DFT results

At the GGA-PBE level, Si$_{5}$P$_{6}$O$_{25}$ (space group R$\bar{3}$) (biaxial ε$_{∥}$ = +3.6%, (0001) plane) shows a lattice parameter along the a axis of 8.268 angstrom, a c-axis length of 23.76 angstrom, a ρ$_{calc}$ of 2.571 g cm⁻³, a nearest-neighbor distance averaged over all atoms of 1.569 angstrom, a smallest first-neighbour distance of silicon of 1.605 angstrom and a longest center-to-vertex distance in the Si coordination polyhedron of 1.808 angstrom.
According to PBE+D3(BJ), Sn$_{4}$S$_{5}$Se$_{3}$ (space group P3m1) has a lattice parameter along the a axis of 3.725 angstrom, a c-axis length of 23.60 angstrom, a ρ$_{calc}$ of 5.106 g cm⁻³, a nearest-neighbor distance averaged over all atoms of 2.631 angstrom, a smallest first-neighbour distance of tin of 2.595 angstrom and a longest center-to-vertex distance in the Sn coordination polyhedron of 2.698 angstrom.
According to rev-vdW-DF2, BAs (space group P6$_{3}$/mmc) (at 3 GPa) has a lattice parameter along the a axis of 3.368 angstrom, a c-axis length of 6.812 angstrom, a ρ$_{calc}$ of 4.255 g cm⁻³, a nearest-neighbor distance averaged over all atoms of 1.944 angstrom and an avg. NN distance at the As site (3 neighbors) of 1.944 angstrom. In experiments on BAs (F-43m) at ambient pressure, the density is 5.22 g/cm³.
At the GGA-PBE level, Co$_{6}$V$_{6}$Nd (space group P6/mmm) shows a lattice parameter along the a axis of 4.874 angstrom and a c-axis length of 8.224 angstrom.
At the GGA-PBE level, SnGeSi2O8 (space group C2) (-1.2% biaxial strain in the (100) plane) shows a lattice parameter along the a axis of 7.327 angstrom, a b-axis length of 7.179 angstrom, a c-axis length of 7.269 angstrom, a ρ$_{calc}$ of 3.261 g cm⁻³, a nearest-neighbor distance averaged over all atoms of 1.674 angstrom and a smallest first-neighbour distance of silicon of 1.636 angstrom.
According to GGA-PBE, CrMoN2 (space group P-3m1) (+2.4% biaxial strain in the (0001) plane) (remark: doubtful) has a lattice parameter along the a axis of 2.864 angstrom, a c-axis length of 5.331 angstrom, a ρ$_{calc}$ of 7.715 g cm⁻³, a nearest-neighbor distance averaged over all atoms of 2.096 angstrom, a smallest first-neighbour distance of nitrogen of 2.067 angstrom and a longest center-to-vertex distance in the N coordination polyhedron of 2.184 angstrom.
At the GGA-PBEsol level, Mn$_{2}$LiO$_{4}$ (space group Imma) (remark: not the ground state) shows a lattice parameter along the a axis of 5.640 angstrom, a b-axis length of 5.659 angstrom, a c-axis length of 8.359 angstrom, a ρ$_{calc}$ of 4.501 g cm⁻³ and a nearest-neighbor distance averaged over all atoms of 1.876 angstrom. Experiment gives Mn2LiO4 (spinel, Fd-3m) a density of 4.2 g/cm³.
At the GGA-PBEsol level, Fe5ZnO8 (space group F-43m) (+0.5% uniaxial strain along [111]) (remark: not the ground state) shows a lattice parameter along the a axis of 8.074 angstrom, a ρ$_{calc}$ of 5.964 g cm⁻³, a nearest-neighbor distance averaged over all atoms of 1.914 angstrom, a smallest first-neighbour distance of oxygen of 1.902 angstrom, a longest center-to-vertex distance in the O coordination polyhedron of 1.941 angstrom and a strain averaged over the two transverse directions of -0.209 %.
According to r²SCAN, Zn7S6Se (space group Imm2) (-0.5% biaxial strain in the (001) plane) has a lattice parameter along the a axis of 3.817 angstrom, a b-axis length of 26.75 angstrom, a c-axis length of 5.455 angstrom, a ρ$_{calc}$ of 4.347 g cm⁻³, a nearest-neighbor distance averaged over all atoms of 2.336 angstrom and a smallest first-neighbour distance of zinc of 2.325 angstrom.
According to GGA-PBE, Cs2Sn2Cl3Br3 (space group P-4m2) has a lattice parameter along the a axis of 5.786 angstrom, a c-axis length of 11.55 angstrom, a ρ$_{calc}$ of 3.649 g cm⁻³ and a nearest-neighbor distance averaged over all atoms of 3.102 angstrom.
At the PBE+U level, InMnSrF$_{7}$ (space group C2/c) shows a lattice parameter along the a axis of 9.720 angstrom, a b-axis length of 9.733 angstrom, a c-axis length of 7.689 angstrom and an interaxial angle β in the conventional cell of 127.8 degrees.
According to LDA, Hf$_{2}$CN (space group R$\bar{3}$m) has a lattice parameter along the a axis of 3.201 angstrom, a c-axis length of 15.68 angstrom, a ρ$_{calc}$ of 13.71 g cm⁻³, a nearest-neighbor distance averaged over all atoms of 2.259 angstrom, a smallest first-neighbour distance of carbon of 2.255 angstrom and a longest center-to-vertex distance in the C coordination polyhedron of 2.255 angstrom.